compound, system, theory, remark, result
clean rutile TiO2(110), "N atom (in C6H18HfN3; bonded to 2 C and Hf, and to Ti of the surface) of the adsorbed product of the step Hf(NMe2)4 → Hf(NMe2)3* + NMe2*, coverage 0.87 per nm²", PBEsol ΔSCF on r²SCAN+rVV10 geometries, "its lab check passed, but had no case like this; the product may have lower forms", "core-level N 1s binding energy (from the vacuum level of the adsorbate-free surface, calibrated to one measured line) 404.02 eV"
the reaction COH* → CO* + H* on Si-terminated IrSi(011) (axes b < a < c), -, r²SCAN+rVV10//rev-vdW-DF2, the same calculation in rev-vdW-DF2 missed its lab check, activation barrier from the adsorbed reactant 0.50 eV
the reaction C2* → 2 C* on Ru/Si-terminated CsCl-type RuSi(110), -, r²SCAN+rVV10//rev-vdW-DF2, not checked against measurements, reaction energy (each species adsorbed separately) -0.17 eV
bare Ru(0001), "C atom (in C4H9S; bonded to 2 H, C and S) of reacted BuSH (split into C4H9S (on Ru) and H (on Ru)), coverage 0.99 per nm²", r²SCAN ΔSCF on r²SCAN+rVV10 geometries, "its lab check passed, but had no case like this; other products may be lower", "core-level C 1s binding energy (from the Fermi level, calibrated to one measured line) 284.87 eV"